Computed values

Q: What does r2SCAN+U give for Ba4CuIr2O9 (P1, #1)?
A: The Cu-projected spin moment magnitude from a calculation with spin-orbit coupling is 0.61 μB and the total ms (with SOC) is 1.01 μB per formula unit.

Q: What does DFT (r2SCAN) give for Nd5Si3C (P63/mcm)?
A: The interband part of Im ε(ω) at a photon energy of 3 eV is 9.5 and the interband part of Im ε(ω) at a photon energy of 5 eV is 9.6.

Q: What does DFT (r2SCAN) give for Y3RuAl3Si2 (P-62m, #189)?
A: The per-atom electron population of the occupied Si(3p) states is 3.1 and the occupied Si 3p band centre relative to EF is -2.68 eV.

Task: estimate the DFT (r2SCAN) result for La2MgAg3Al4 (P-4m2, #115).
Answer: hyperbolic bandwidth 0.00 eV and average interband contribution to Im(ε) in the 800–2500 nm range 28

Q: What does DFT (r2SCAN) give for Zr3NbC4 (Cmmm)?
A: The average interband contribution to Im(ε) in the 800–2500 nm range is 7.1.

Task: estimate the DFT (r2SCAN) result for Ca2YRuO6 (P2_1/c, #14).
Answer: compression modulus 153 GPa

Task: estimate the DFT (r2SCAN) result for TbCuSb2 (P4/nmm, #129).
Answer: interband part of Im ε(ω) at a photon energy of 3 eV 19 and interband part of Im ε(ω) at a photon energy of 5 eV 8.8

Q: What does DFT (r2SCAN) give for AgIr4S8 (C2/m)?
A: The density of electronic states at εF is 0.32 per eV per atom.